{"compound": "monoclinic Cr5Te8", "method": "r²SCAN+rVV10", "plasma frequency [eV]": 2.33, "rms electron group velocity at E_F [×10⁵ m/s]": 4.27, "electrical resistivity times electron MFP [×10⁻¹⁶ Ω m²]": 41.7, "minimum plasma energy ħω_p [eV]": 2.23, "ħω_p (max) [eV]": 2.52, "resistivity–mean free path product along the best axis [×10⁻¹⁶ Ω m²]": 34.1}
{"compound": "Sc2Hf2N3", "space_group": "C2/m", "method": "r2SCAN", "plasma frequency [eV]": 3.22, "rms electron group velocity at E_F [×10⁵ m/s]": 4.35, "electrical resistivity times electron MFP [×10⁻¹⁶ Ω m²]": 21.5, "minimum plasma energy ħω_p [eV]": 2.57, "ħω_p (max) [eV]": 3.59, "resistivity–mean free path product along the best axis [×10⁻¹⁶ Ω m²]": 17.6}
{"compound": "Mn2NiAuN", "space_group": "P4/mmm, #123", "method": "r2SCAN", "plasma frequency [eV]": 3.27, "rms electron group velocity at E_F [×10⁵ m/s]": 3.60, "electrical resistivity times electron MFP [×10⁻¹⁶ Ω m²]": 17.6, "minimum plasma energy ħω_p [eV]": 2.09, "ħω_p (max) [eV]": 3.72, "resistivity–mean free path product along the best axis [×10⁻¹⁶ Ω m²]": 13.6}
{"compound": "Nb4CoP", "space_group": "P4/mcc, #124", "method": "r2SCAN", "plasma frequency [eV]": 2.39, "rms electron group velocity at E_F [×10⁵ m/s]": 2.12, "electrical resistivity times electron MFP [×10⁻¹⁶ Ω m²]": 20.4, "minimum plasma energy ħω_p [eV]": 2.27, "ħω_p (max) [eV]": 2.60, "resistivity–mean free path product along the best axis [×10⁻¹⁶ Ω m²]": 17.9}
{"compound": "Sr5InAl8", "space_group": "R-3m, #166", "method": "r2SCAN", "plasma frequency [eV]": 2.95, "rms electron group velocity at E_F [×10⁵ m/s]": 4.14, "electrical resistivity times electron MFP [×10⁻¹⁶ Ω m²]": 25.2, "minimum plasma energy ħω_p [eV]": 1.88, "ħω_p (max) [eV]": 3.36, "resistivity–mean free path product along the best axis [×10⁻¹⁶ Ω m²]": 20.3}
{"compound": "Sc4RuBi", "space_group": "C2/c, #15", "method": "r2SCAN", "plasma frequency [eV]": 1.56, "rms electron group velocity at E_F [×10⁵ m/s]": 1.73, "electrical resistivity times electron MFP [×10⁻¹⁶ Ω m²]": 38.0, "minimum plasma energy ħω_p [eV]": 1.11, "ħω_p (max) [eV]": 2.00, "resistivity–mean free path product along the best axis [×10⁻¹⁶ Ω m²]": 24.1}
{"compound": "Hf3In", "space_group": "I4/mmm, #139", "method": "r2SCAN", "plasma frequency [eV]": 3.66, "rms electron group velocity at E_F [×10⁵ m/s]": 3.90, "electrical resistivity times electron MFP [×10⁻¹⁶ Ω m²]": 15.7, "minimum plasma energy ħω_p [eV]": 2.34, "ħω_p (max) [eV]": 4.17, "resistivity–mean free path product along the best axis [×10⁻¹⁶ Ω m²]": 12.5}
{"compound": "Mg4Ni", "space_group": "I4/m, #87", "method": "r2SCAN", "plasma frequency [eV]": 5.16, "rms electron group velocity at E_F [×10⁵ m/s]": 7.61, "electrical resistivity times electron MFP [×10⁻¹⁶ Ω m²]": 14.8, "minimum plasma energy ħω_p [eV]": 4.94, "ħω_p (max) [eV]": 5.27, "resistivity–mean free path product along the best axis [×10⁻¹⁶ Ω m²]": 14.6}
{"compound": "Ta2S", "space_group": "Pbcm, #57", "method": "r2SCAN", "plasma frequency [eV]": 1.61, "rms electron group velocity at E_F [×10⁵ m/s]": 2.34, "electrical resistivity times electron MFP [×10⁻¹⁶ Ω m²]": 47.9, "minimum plasma energy ħω_p [eV]": 1.32, "ħω_p (max) [eV]": 1.94, "resistivity–mean free path product along the best axis [×10⁻¹⁶ Ω m²]": 36.2}
{"compound": "RbI2Br4", "space_group": "Fddd", "method": "r²SCAN+rVV10", "plasma frequency [eV]": 1.66, "rms electron group velocity at E_F [×10⁵ m/s]": 2.95, "electrical resistivity times electron MFP [×10⁻¹⁶ Ω m²]": 54.6, "minimum plasma energy ħω_p [eV]": 0.03, "ħω_p (max) [eV]": 2.47, "resistivity–mean free path product along the best axis [×10⁻¹⁶ Ω m²]": 25.2}
{"compound": "Sc3PdPt2Ga3", "space_group": "P-62m, #189", "method": "r2SCAN", "plasma frequency [eV]": 3.95, "rms electron group velocity at E_F [×10⁵ m/s]": 4.15, "electrical resistivity times electron MFP [×10⁻¹⁶ Ω m²]": 14.6, "minimum plasma energy ħω_p [eV]": 3.18, "ħω_p (max) [eV]": 5.14, "resistivity–mean free path product along the best axis [×10⁻¹⁶ Ω m²]": 8.43}
{"compound": "MgAuGa", "space_group": "P-62m", "method": "r2SCAN", "plasma frequency [eV]": 5.80, "rms electron group velocity at E_F [×10⁵ m/s]": 9.23, "electrical resistivity times electron MFP [×10⁻¹⁶ Ω m²]": 14.5, "minimum plasma energy ħω_p [eV]": 5.53, "ħω_p (max) [eV]": 6.31, "resistivity–mean free path product along the best axis [×10⁻¹⁶ Ω m²]": 12.3}
{"compound": "Sc2GaC", "space_group": "C2/c", "method": "r2SCAN", "plasma frequency [eV]": 3.20, "rms electron group velocity at E_F [×10⁵ m/s]": 3.34, "electrical resistivity times electron MFP [×10⁻¹⁶ Ω m²]": 26.1, "minimum plasma energy ħω_p [eV]": 0.61, "ħω_p (max) [eV]": 3.91, "resistivity–mean free path product along the best axis [×10⁻¹⁶ Ω m²]": 18.1}
{"compound": "SrPdSn", "space_group": "C2/m, #12", "method": "r2SCAN", "plasma frequency [eV]": 3.63, "rms electron group velocity at E_F [×10⁵ m/s]": 5.28, "electrical resistivity times electron MFP [×10⁻¹⁶ Ω m²]": 21.8, "minimum plasma energy ħω_p [eV]": 2.42, "ħω_p (max) [eV]": 4.41, "resistivity–mean free path product along the best axis [×10⁻¹⁶ Ω m²]": 14.8}
{"compound": "YMnNiSi2", "space_group": "I-4m2", "method": "r2SCAN", "plasma frequency [eV]": 4.00, "rms electron group velocity at E_F [×10⁵ m/s]": 4.87, "electrical resistivity times electron MFP [×10⁻¹⁶ Ω m²]": 17.8, "minimum plasma energy ħω_p [eV]": 3.55, "ħω_p (max) [eV]": 4.79, "resistivity–mean free path product along the best axis [×10⁻¹⁶ Ω m²]": 13.4}
{"compound": "CaYPd2", "space_group": "P4/mmm", "method": "r2SCAN", "plasma frequency [eV]": 5.73, "rms electron group velocity at E_F [×10⁵ m/s]": 7.69, "electrical resistivity times electron MFP [×10⁻¹⁶ Ω m²]": 11.9, "minimum plasma energy ħω_p [eV]": 5.48, "ħω_p (max) [eV]": 5.85, "resistivity–mean free path product along the best axis [×10⁻¹⁶ Ω m²]": 11.4}